DFT results

| crystal | symmetry | system | theory | remark | result |
|---|---|---|---|---|---|
| CsAsSe2 | Pbca | Ni on As's site | DD-RSH-CAM | further charges may be stable | (+1/-1) thermodynamic transition level above the valence band edge 0.33 eV; (+1/-1) thermodynamic transition level below the conduction band edge 2.18 eV |
| Ca3Al2As4 | #15 | Tm-for-Ca substitution, 4e site (0, 0.1, 0.25) | hybrid DFT (HSE06) | 4f levels left out | (+1/0) thermodynamic transition level above the valence band edge 1.64 eV; (+1/0) thermodynamic transition level below the conduction band edge 0.09 eV |
| Rb2CuTaSe4 | #70 | Mg-for-Cu substitution | hybrid DFT (HSE06) | - | (+1/0) thermodynamic transition level above the valence band edge 2.11 eV; (+1/0) thermodynamic transition level below the conduction band edge 0.80 eV; (0/-1) thermodynamic transition level above the valence band edge 2.57 eV; (0/-1) thermodynamic transition level below the conduction band edge 0.34 eV |
| Ca3AlP3 | #62 | antisite Al on the P sublattice, crystallographic site 4c, frac. coords. [0.04, 0.25, 0.35] | DD-RSH-CAM | - | (-1/-2) thermodynamic transition level above the valence band edge 1.73 eV; (-1/-2) thermodynamic transition level below the conduction band edge 0.01 eV |
| BaNbSbO6 | #163 | N-for-O substitution | r²SCAN with HSE06 band edges | - | (0/-1) thermodynamic transition level above the valence band edge 2.17 eV; (0/-1) thermodynamic transition level below the conduction band edge 2.04 eV |
| cubic Sc2O3 | #206 | Mo in an interstitial position | hybrid DFT (HSE06) | further charges may be stable | (+6/+5) thermodynamic transition level above the valence band edge 0.80 eV; (+6/+5) thermodynamic transition level below the conduction band edge 4.91 eV; (+5/+4) thermodynamic transition level above the valence band edge 1.28 eV; (+5/+4) thermodynamic transition level below the conduction band edge 4.43 eV; (+4/+3) thermodynamic transition level above the valence band edge 1.61 eV; (+4/+3) thermodynamic transition level below the conduction band edge 4.10 eV |
| HfZrO4 | #7 | Sc-for-Hf substitution neighboring a Ta-for-Hf substitution, atomically ordered alloy | PBE0 | some electrons of Sc_Hf–Ta_Hf(-4) may be the host's own | (-1/-4) thermodynamic transition level above the valence band edge 5.61 eV |
| Ba2LaTaO6 | #12 | O monovacancy, Wyckoff 8j, x = 0.04, y = 0.27, z = 0.31 | DD-RSH-CAM | further charges may be stable | (+2/+1) thermodynamic transition level above the valence band edge 4.48 eV; (+2/+1) thermodynamic transition level below the conduction band edge 1.83 eV; (+1/0) thermodynamic transition level above the valence band edge 5.20 eV; (+1/0) thermodynamic transition level below the conduction band edge 1.11 eV |
| cristobalite-like GeSe2 | #122 | N-for-Se substitution | hybrid DFT (HSE06) | further charges may be stable | (+1/0) thermodynamic transition level above the valence band edge 0.22 eV; (+1/0) thermodynamic transition level below the conduction band edge 2.24 eV; (0/-1) thermodynamic transition level above the valence band edge 0.62 eV; (0/-1) thermodynamic transition level below the conduction band edge 1.84 eV |
| monoclinic ZrO2 | P21/c | Hf on Zr's site next to Y on Zr's site | hybrid DFT (HSE06) | - | (+1/0) thermodynamic transition level above the valence band edge 0.30 eV; (+1/0) thermodynamic transition level below the conduction band edge 4.91 eV; (0/-1) thermodynamic transition level above the valence band edge 0.48 eV; (0/-1) thermodynamic transition level below the conduction band edge 4.73 eV |
| majindeite (Mg2Mo3O8) | - | Al-for-Mg substitution, 2b position, fractional coordinates 1/3, 2/3, 0 | hybrid DFT (HSE06) | - | (+1/0) thermodynamic transition level above the valence band edge 2.56 eV; (+1/0) thermodynamic transition level below the conduction band edge 0.42 eV |
| BaSiN2 | Cmce | interstitial Si | hybrid DFT (HSE06) | further charges may be stable | (+4/+3) thermodynamic transition level above the valence band edge 0.44 eV; (+4/+3) thermodynamic transition level below the conduction band edge 3.69 eV; (+3/+2) thermodynamic transition level above the valence band edge 0.81 eV; (+3/+2) thermodynamic transition level below the conduction band edge 3.31 eV; (+2/+1) thermodynamic transition level above the valence band edge 1.41 eV; (+2/+1) thermodynamic transition level below the conduction band edge 2.71 eV |
| InAl4Sb5 | #44 | antisite Sb on the Al sublattice, Wyck. 4d, x/a = 0, y/b = 0.2, z/c = 0.0 | r²SCAN+rVV10 with HSE06 band edges | further charges may be stable | (+2/+1) thermodynamic transition level above the valence band edge 0.32 eV; (+2/+1) thermodynamic transition level below the conduction band edge 1.28 eV; (+1/0) thermodynamic transition level above the valence band edge 0.72 eV; (+1/0) thermodynamic transition level below the conduction band edge 0.88 eV |
| Ca2P2S6 | #14 | H in an interstitial position | DD-RSH-CAM | further charges may be stable | (+1/-1) thermodynamic transition level above the valence band edge 2.80 eV; (+1/-1) thermodynamic transition level below the conduction band edge 2.12 eV |
| Sr2Ge3O8 | #12 | Ge self-interstitial | r²SCAN with HSE06 band edges | - | (+1/0) thermodynamic transition level above the valence band edge 3.65 eV; (+1/0) thermodynamic transition level below the conduction band edge 1.02 eV; (0/-2) thermodynamic transition level above the valence band edge 3.94 eV; (0/-2) thermodynamic transition level below the conduction band edge 0.73 eV |
| K2ZrGe2O7 | #15 | N-for-O substitution, 4e site (0, 0.14, 0.25) | DD-RSH-CAM | further charges may be stable | (+3/0) thermodynamic transition level above the valence band edge 2.94 eV; (+3/0) thermodynamic transition level below the conduction band edge 5.02 eV; (0/-1) thermodynamic transition level above the valence band edge 4.03 eV; (0/-1) thermodynamic transition level below the conduction band edge 3.92 eV |